DFT results

## Pd5BiSe2 [No. 139]
r²SCAN+rVV10 results
reflectivity for light of wavelength 450 nm: 57 %
reflectivity for light of wavelength 550 nm: 55 %
reflectivity for light of wavelength 633 nm: 50 %
reflectivity for light of wavelength 650 nm: 49 %

## Sc4PdCu2Zn [R-3m]
r2SCAN results
spectral width of the hyperbolic regime: 0.00 eV
average interband ε₂ between 800 and 2500 nm: 26

## Cu2HgGeSeS3 [No. 8]
r2SCAN results
modulus of rigidity (G): 27.7 GPa
modulus of elasticity in tension: 73.7 GPa
negative ratio of transverse to axial strain: 0.33
density: 5.78 g/cm^3
B: 72.7 GPa
universal anisotropy: 0.89

## CaEu2I6 [No. 162]
r²SCAN+rVV10 results
distance to the convex hull: 45 meV per atom
E_coh per atom: 3.56 eV per atom
density: 4.77 g/cm^3
ΔE_f with SOC: -1.787 eV per atom

## YRu2SiP [No. 107]
r2SCAN results
4d-projected local density of states at the Fermi level per eV per yttrium atom: 0.41
4d-projected local density of states at the Fermi level per eV per ruthenium atom: 0.34
3p-projected local density of states at the Fermi level per eV per silicon atom: 0.11
3p-projected local density of states at the Fermi level per eV per phosphorus atom: 0.11

## Rb3Tl2I5 [No. 12]
r²SCAN+rVV10 shifted to the HSE06 gap results
direct optical absorption onset E_onset at 1 μm⁻¹: 3.83 eV
computed energy difference ΔE (absorption onset minus band gap): 0.02 eV
direct optical absorption onset E_onset at 10 μm⁻¹: 4.30 eV
direct-transition absorption coefficient α(589 nm): 0.00 per μm
limiting efficiency of a 0.5-micrometre-thick solar cell based on the direct absorption spectrum: 0.2 %

## CaLaTi2O6 [No. 3]
HSE06 results
largest magnitude of the magnetisation integrated over one Ti-centred atomic sphere: 0.62 μB

## ScSbSe3 [No. 11]
r²SCAN+rVV10 shifted to the HSE06 gap results
computed energy difference ΔE (absorption onset minus band gap): 0.60 eV
direct optical absorption onset E_onset at 10 μm⁻¹: 2.34 eV
direct-transition absorption coefficient α(589 nm): 3.3 per μm
limiting efficiency of a 0.5-micrometre-thick solar cell based on the direct absorption spectrum: 17.3 %